{"compound": "rutile (TiO2)", "system": "copper substitutional on titanium (CuTi), charge +2, spin 5/2, about C1 symmetry, nucleus: O with 1 Cu at 1.97 Å and 2 Ti at 2.13 to 2.16 Å, 1.97 Å from the atom with the most spin, mean of 3 alike", "method": "HSE", "remark": "a lower, rearranged state exists", "isotropic ¹⁷O hyperfine coupling a [MHz]": -19.1, "axial ¹⁷O hyperfine coupling b (A∥ = a + 2b) [MHz]": -23.8, "quadrupole coupling eQVzz/h of ¹⁷O [MHz]": -13.1, "field-gradient asymmetry η": 0.36, "net spin on the atom (in its Voronoi cell) [electrons]": 1.019, "net s spin on the atom (in its PAW sphere) [electrons]": 0.019}
{"compound": "α-quartz SiO2", "system": "chromium substitutional on silicon (CrSi), charge 0, spin 1, about C2 symmetry, nucleus: O with 2 Si at 1.61 Å, 4.04 Å from the atom with the most spin, mean of 2 alike", "method": "r2SCAN on HSE06 geometries", "remark": "in a test radical the isotropic part was over 25% off the all-electron value", "isotropic ¹⁷O hyperfine coupling a [MHz]": -0.80, "axial ¹⁷O hyperfine coupling b (A∥ = a + 2b) [MHz]": -0.23}
{"compound": "baddeleyite-type HfO2", "system": "molybdenum substitutional on hafnium (MoHf), charge -2, spin 1, about C1 symmetry, nucleus: O with 3 Hf at 2.07 to 2.12 Å, 2.65 Å from the atom with the most spin", "method": "PBEsol on HSE06 geometries", "remark": "this charge is never the stable one", "isotropic ¹⁷O hyperfine coupling a [MHz]": -19.2, "axial ¹⁷O hyperfine coupling b (A∥ = a + 2b) [MHz]": -2.94, "quadrupole coupling eQVzz/h of ¹⁷O [MHz]": 1.09, "net spin on the atom (in its Voronoi cell) [electrons]": 0.059}
{"compound": "alpha-Al2O3", "space_group": "R-3c", "system": "C on O's site next to a vacancy of O, charge -1, spin 1/2, about C1 symmetry, nucleus: O with 4 Al at 1.86 to 1.97 Å, 1.97 Å from the atom with the most spin", "method": "HSE", "isotropic ¹⁷O hyperfine coupling a [MHz]": -21.8, "axial ¹⁷O hyperfine coupling b (A∥ = a + 2b) [MHz]": -4.32, "quadrupole coupling eQVzz/h of ¹⁷O [MHz]": 2.10, "field-gradient asymmetry η": 0.54, "net spin on the atom (in its Voronoi cell) [electrons]": 0.035, "net s spin on the atom (in its PAW sphere) [electrons]": 0.003}